OH-terminated amorphous HfO<sub>2</sub> (6.7 OH nm⁻²), tetrakis(tert-butoxo)hafnium adsorbed on a full inhibitor layer of acetylacetone (enol) (bound by Hacac + OH* → C5H7O2* + H2O; 3.3 per nm²), less one molecule per cell,, A = 1.19 nm², P = 10 Pa / transition-state theory on r²SCAN+rVV10 (remark: not checked against measurements; crowded by its periodic images; one patch of a glass that a learned potential made; with estimated vibrations) / log10 of the equilibrium fractional coverage by the intact molecule, ignoring reactions (250 °C): -9.0
HfF<sub>4</sub>(100), reaction HfI3* + F* + HI(g) → HfI4* + HF(g) at a top Hf atom (originally bonded to 6 F), periodic surface cell, 1.52 nm² in area / RPBE//r²SCAN+rVV10 (remark: not checked against measurements) / reaction energy of the ligand's uptake: 0.53 eV
clean β2(2×4) reconstruction of GaAs(001), reaction GaCl3(g) → GaCl2* + Cl* (dissociative adsorption) at the two atoms of one dimer (bare As and bare As), top-layer dimer, 2.55 nm² cell / ωB97M-V//r²SCAN+rVV10 (remark: r2SCAN+rVV10 missed its lab check on barriers) / activation barrier (from the adsorbed state): 2.98 eV / transition-state energy (relative to the separated reactants): 1.30 eV / reverse barrier: 2.17 eV
V_S defect in the vicinity of the interface between hBN and the MoS<sub>2</sub> monolayer, distance 1.5 Å from interface 2 into the MoS<sub>2</sub> monolayer, site bonded to 3 Mo atoms / r²SCAN+rVV10 (remark: one site in one model; one charge is only metastable; not converged with the cell's size; a broken-symmetry spin state; the same calculation in HSE06 missed its lab check) / transition level above valence band of monolayer MoS2 (-1/-2): 2.04 eV
methylated amorphous SiO2 (a model of SiOCH), with 2.8 Si-CH3 and 1.4 OH per nm², reaction tBuCOOH → C5H10O2(CH3)* (in which the surface's Si-C bond parts, with what it took from the surface in brackets; tBuCOOH = pivalic acid), 1.45 nm² cell, gas at 10 Pa / transition-state theory on r²SCAN+rVV10 (remark: this method missed its lab check on sticking probabilities; one patch of a glass that a learned potential made; the slab may have a lower form; with estimated vibrations) / log10 of the net rate per site in s⁻¹, ignoring competing reactions (150 °C): -30.0 / log10 of the net rate per site in s⁻¹, ignoring competing reactions (250 °C): -24.5 / log10 of the net rate per site in s⁻¹, ignoring competing reactions (350 °C): -20.8 / log10 of the net rate per site in s⁻¹, ignoring competing reactions (450 °C): -18.1
Pca2_1 ZrO<sub>2</sub> (010) slab in vacuum (6 cation layers), polar direction c, strained -1.5% along both in-plane directions, no surface passivation / r²SCAN+rVV10 (remark: not checked against measurements) / effective coordination number in cation layer 1 (counted from the surface, mean of both faces): 5.5 / effective coordination number in cation layer 2 (counted from the surface, mean of both faces): 6.8 / effective coordination number in cation layer 3 (counted from the surface, mean of both faces): 6.9
hexagonal SiC (4H, P6₃mc) containing 7.6×10²⁰ Sb atoms/cm³ in place of 1.56% of the C atoms, dopants: neutral and periodic, site: hexagonal, neighbors: 4 Si, lattice: undoped r2SCAN, site symmetry: 3m, SOC: off / r²SCAN (remark: not checked against measurements; another form is close in energy, and other methods may prefer it; the valence band edge is ill-defined) / calculated mean energy of the impurity band in the gap (above the valence band edge): 0.19 eV / calculated bottom of the impurity band in the gap (above the valence band edge): 0.09 eV / calculated top of the impurity band in the gap (above the valence band edge): 0.33 eV / filling of the impurity band in the gap: 100 % / share on Sb of the impurity band in the gap: 26 % / share on Sb's neighbors of the impurity band in the gap: 10 %
InAl7N8 (Cm), Be on In's site, an ordered alloy / HSE (remark: a further charge may be stable; not checked against measurements) / highest stable charge: 0.00 e / lowest stable charge: -1 e